DFT results

Ru(0001) with O adatoms occupying 25% of the hcp hollow sites in a (2×2) array, reaction MoF6 → MoF5* + F*, simulation cell cross-section 1.01 nm² by r2SCAN+rVV10 -> Mo-F distance at the transition state (a bond that the reaction breaks) 2.60 Å, lower bound on the transition state's imaginary frequency 99 cm-1, zero-point correction to the transition-state energy (relative to the separated reactants) 0.00 eV